Calculated properties

[PBE] antiperovskite Mn3GaC, (111)-layered antiferromagnetic order: mean density of states in a window of roughly ±0.4 eV centred on EF = 0.761 states/eV per atom, largest atomic spin magnetic moment = 1.818 Bohr magnetons [measured: Mn3GaC (cubic, Pm-3m): ordered moment = 1.8 μB (for Mn, 4.2 K)]
[LDA] ordered VPtS0.5Se3.5 (space group P3m1, #156): mean density of states in a window of roughly ±0.4 eV centred on EF = 0.515 states/eV per atom, spin polarisation near the Fermi level = 68.92 %, largest atomic spin magnetic moment = 1.471 Bohr magnetons
[WC] ordered ReS0.75Te1.25 (space group P3m1, #156): mean density of states in a window of roughly ±0.4 eV centred on EF = 0.835 states/eV per atom
[PBEsol] HfZr3N4 (space group P-3m1), P-3m1 order with 12% unlike pairs: mean density of states in a window of roughly ±0.4 eV centred on EF = 0.259 states/eV per atom, E − E(P-3m1 order, 25% unlike pairs) = 0.650 meV atom⁻¹
[PBE] NaLiNi4O6 (space group P-3m1) (remark: doubtful): mean density of states in a window of roughly ±0.4 eV centred on EF = 0.419 states/eV per atom, spin polarisation near the Fermi level = 70.43 %
[GFN1-xTB (tight binding)] Si7C3Ge4 (space group Imm2), at 10 GPa: mean density of states in a window of roughly ±0.4 eV centred on EF = 0.077 states/eV per atom
[PBE+D3(BJ)] GaBi (space group P4/nmm, #129) (remark: doubtful): mean density of states in a window of roughly ±0.4 eV centred on EF = 0.353 states/eV per atom
[GFN1-xTB (tight binding)] NbSi5C6 (space group P3m1, #156): mean density of states in a window of roughly ±0.4 eV centred on EF = 0.289 states/eV per atom, VRH shear modulus G = 101.0 GPa, VRH Young's modulus = 255.7 GPa, C11 = 349.9 GPa, C12 = 120.6 GPa, C13 = 81.85 GPa